DFT results

Formula	Space group	Theory	Density of states within about 0.2 eV of the Fermi level [states/eV per atom]
Zr2Y2GeSi	#99	AM05	0.873